First-principles data

Within DFT-PBEsol, MgAg2GeO4 (space group I-4, no. 82) is found to have a lowest zone-center optical phonon frequency (negative if imaginary) of 27.41 cm^-1.